Computed values

HSE06 predicts that an O vacancy near the interface of amorphous La2O3 on amorphous SiO2 (6.1 Å into the amorphous La2O3 from interface 1, at a site bonded to 4 La) (remark: one site in one model; a metastable level; the glass itself may hold the carrier; includes a wider rearrangement of the stack; not converged with the cell's size; this method missed its lab check) has a (+1/-1) charge transition level above the VBM of amorphous La2O3 of 3.94 eV.
PBEsol predicts that the F-O pair (F_{i}–O_{i}) in Ge (at the measured lattice, charge +1, Cs symmetry, local vibrational mode: the 2nd highest of 4) has a harmonic vibrational frequency (64-site supercell, single k-point) of 527 cm-1.
ωB97M-V/C-PCM//B3LYP-D4 gives the rupture of the Hf–O linkage of HfF3–OSi(OH)3 (a molecular model of hafnium silicate) on reaction with HCl in water (extra explicit H2O: 3, etchant: 1 M and pre-associated, path: alternative to the lowest found, first step: metal binds the incoming group) (remark: this method missed its lab check; the metal has fewer neighbors than in many solids, so may react far more easily than its film; the metal may hold too few waters; ωB97M-V's barriers on metals are below measured ones; forms with a further bridge, which can be much lower, were left out) an activation free energy at 25 °C (largest rise from the reactants or any earlier minimum) of 55.6 kJ mol⁻¹.
r²SCAN gives an O atom (bonded to 1 In and 3 Zn; 2.91 Å from the defect) at an O vacancy holding one H (charge +1; as H on metal; the missing O was bonded to 3 In and 1 Zn; nearest metals In at 2.0 Å, Zn at 2.3 Å, In at 2.4 Å, In at 2.5 Å and Zn at 2.8 Å) in non-crystalline In–Ga–Zn oxide with [In]:[Ga]:[Zn] = 2:1:3 (remark: such values missed their lab check; a learned potential made the glass) a C_Q(¹⁷O) of 2.73 MHz and a quadrupolar asymmetry parameter ηQ of 0.81.
HSE06 ΔSCF on HSE06+D3(BJ) geometries gives a Si atom (bonded to 3 O at 1.61 to 1.65 Å and 1 Si at 2.43 Å; 1.4 Å from the defect's centre; 7.1 Å into the amorphous SiO2 from the other interface) at an O vacancy (charge 0; 7.6 Å into the amorphous SiO2 from the interface) in a stack of amorphous SiO2 on monolayer MoS2 (remark: atoms' shifts narrowly missed their lab check; one small model of the interface; the frozen core made Si's shifts 12% too large in test molecules) a Si 2p CLS vs. mean BE inside defect-free a-SiO2 of -0.70 eV.
PBEsol ΔSCF on r²SCAN+rVV10 geometries gives an F atom (bonded to Si, and to Si of the surface; one of 2 alike) of intact adsorbed SiF4 on bare (0001) face of beta-Si3N4 (surface coverage 0.67 nm⁻²) (remark: its lab check passed, but had no case like this; the surface is metastable, as it has a lower form; partly dissociated, with a bond stretched by over 18%; at best metastable, as a reacted form is lower) a F 1s core ionization energy (relative to the vacuum level of the surface with no adsorbate, calibrated using one experimental peak) of 693.44 eV.
r²SCAN+rVV10//rev-vdW-DF2 predicts that tmeda adsorbed on Si-terminated NiSi2(111) precovered with 15.6 Ni per nm² (1.15 nm² cell, tmeda: tetramethylethylenediamine) (remark: the same calculation in rev-vdW-DF2 missed its lab check on clean surfaces) has an adsorbate binding energy (negative = attractive) of -2.59 eV and a change in adsorbate binding energy from the clean surface (positive = weakened, negative = strengthened) of -0.86 eV.
r²SCAN on r²SCAN+rVV10 geometries gives a Cl atom (in Cl3Si; bonded to Si; one of 3 alike) of the adsorbed product of the step SiCl4 → SiCl3* + Cl* on clean (111) surface of platinum (surface coverage 0.94 nm⁻²) (remark: the program warned about the relaxation's electronic state; the product may have lower forms) a ground-state q_Bader(Cl) of -0.72 e, a q_Bader(Cl) with the core hole (hole charge included) of -0.03 e, a Bader electrons gained by the adsorbate upon core-hole creation (overestimates the charge transfer) of 0.59 and a peak-to-peak variation of the initial-state chlorine 2p3/2 shift among like atoms of 0.10 eV.
LAK on r²SCAN geometries predicts that a Ga atom (neighbours O at 1.81, 1.95 and 1.96 Å; H at 1.54 Å; nearest metal Ga at 3.11 Å; 1.54 Å from the defect) at an O vacancy holding one H (charge -1; as H on metal; the missing O was bonded to 3 Ga; nearest metals Ga at 1.9 Å, Ga at 2.2 Å, Ga at 2.5 Å, Ga at 2.5 Å and Ga at 2.9 Å) in amorphous In-Ga oxide (In:Ga = 1:2) (remark: such values missed their lab check; a learned potential made the glass; metals trap two of the electrons, and in HSE06 such forms are almost never as stable as charge +1; includes a lasting rearrangement of the glass) has a ⁷¹Ga QCC (C_Q) of -39.1 MHz and a quadrupolar asymmetry parameter ηQ of 0.40.
BEEF-vdW on rev-vdW-DF2 geometries gives an ordered monolayer of the carboxylic acid C11H5F17O2 (R-COOH → RCOO* + ½ H2, R = 1H,1H,2H,2H-perfluorodecyl) on (111) face of bare nickel (3.21 molecules/nm², 1 per cell) (remark: this kind of calculation missed its lab check; such changes were mostly too negative) a work function change upon coating of 0.72 eV.
rev-vdW-DF2 predicts that SiH2I2* → SiHI2* + H* on Cl-precovered Co/Si-terminated CoSi(100) (8.5 Cl/nm²) (in-plane cell area 1.17 nm²) (remark: the layer rearranges into a higher form than its reference, and a lower one may exist) has a silicon-hydrogen distance in the activated complex (bond being broken) of 2.31 Å, a ν_imag of the transition state (magnitude, slab frozen) of 428 cm-1, a Bader charge on the adsorbate in the transition state (net) of -0.04 e and a ZPVE correction to the forward barrier height of -0.07 eV.
ωB97M-V//ωB97X-D3(BJ) predicts that the gas-phase oxidative addition Ru(acac)2(CO) + CH3OH → RuH(CH3O)(acac)2(CO) (acac: acetylacetonate) (remark: this method missed its lab check on transition metals' reaction enthalpies; a species has a lower, rearranged form) has an enthalpy of reaction at 298 K of 103.0 kJ mol⁻¹, a reaction Gibbs energy ΔrG at 100 °C and 1 bar of 168.7 kJ mol⁻¹, a reaction Gibbs energy ΔrG at 200 °C and 1 bar of 186.6 kJ mol⁻¹, a reaction Gibbs energy ΔrG at 300 °C and 1 bar of 204.2 kJ mol⁻¹ and a reaction Gibbs energy ΔrG at 400 °C and 1 bar of 221.7 kJ mol⁻¹.